First-principles data

1. PbSiGe2 (P-4m2, No. 115), B on the Si site (B(Si)), 1 out of 8: DFT (PBEsol) a 4.097 Å, c lattice constant 5.999 Å, average of the 4 shortest interatomic distances from the doping site 2.149 Å, relative change in volume per atom -2.670 %
2. alpha-cristobalite SiO2(100) slab, film 12.7 angstroms in thickness: HSE06 hybrid DFT electron affinity χ 4.51 eV; vs measured: SiO2 (phase not stated): electron affinity = 0.9 eV
3. Li4Cl3Br(11-20) slab (R-3m, No. 166), film 5.6 angstroms in thickness: DFT (PBE) VBM depth below vacuum 6.15 eV
4. wurtzite AlAs(10-10) slab (P63mc, No. 186), film 10.4 angstroms in thickness: SCAN electron affinity χ 3.77 eV; vs measured: AlAs (F-43m): electron affinity = 3.5 eV (300 K)
5. TiWAl6 (C2/m), neutral Al vacancy (next to 8 Al, 2 Ti and 2 W), 24-atom cell: DFT (PBE) density of states within about 0.4 eV of the Fermi energy 0.378 states/eV per atom
6. ZrTi3O8 (C222, No. 21), neutral O monovacancy (V(O)) (site 3 of 3), relative to the pure elements, supercell of 36 atoms: r2SCAN meta-GGA (remark: doubtful: it includes the strain energy of another functional's geometry) defect formation enthalpy ΔH_f 5.03 eV
7. GeSiO4 (C2221, No. 20): DFT-LDA computed bandgap energy 4.09 eV
8. wurtzite MgSe(11-20) slab (P63mc, No. 186), film 4.2 angstroms in thickness: HSE06@PBE VBM depth below vacuum 7.04 eV
9. Ge3SnSi2N8 (R-3m, No. 166): DFT (PBE) speed of sound (longitudinal, polycrystalline) 8.739 km/s, v_t (polycrystal) 5.340 km/s, Debye temperature derived from elastic moduli 810.3 K
10. HfZr3Mn8 (P3m1, No. 156): DFT (PBEsol) volume per atom 13.7 Å³/atom
11. Rh3Cu2Pd (P-62m, No. 189): r²SCAN+rVV10 (remark: doubtful: it includes the strain energy of another functional's geometry) ΔH_mix relative to RhCu (P-6m2) and RhPd (P-6m2) -17.37 meV per atom
12. L12 PtFe3: DFT (PBEsol) magnetic moment 2.16 μB/atom; vs measured: saturation moment per atom = 2.2 μB (Cu3Au (L1_2) type, ordered, extrapolated to 0 K, magnetization)